amorphous SiO2 surface model (OH coverage = 4.1 nm⁻²), band of the O-H stretch of hydrogen-bonded OH bonded to Si (the lower in wavenumber of 2 such; one mode per cell), supercell cross-section 1.5 nm²; GGA-PBEsol (remark: one small patch, and a learned potential made the glass); mean length of the stretching bonds 1.000 Å
bare Mo(110), band of the C-C stretch of CH3 bonded to C (mixed with the rock of CH3 bonded to C; skeletal bend at S bonded to C and three Mo; one mode per cell) at the reacting site after the step EtSH → SEt* + H* (EtSH dissociates at a bond to H), 1.1 nm² cell; r2SCAN+rVV10 (remark: the product may have lower forms); mean length of the stretching bonds 1.511 Å; Cartesian force constant between the bond's two atoms (along the bond) 19.2 eV/Å²; share of the named motion in the band 43 %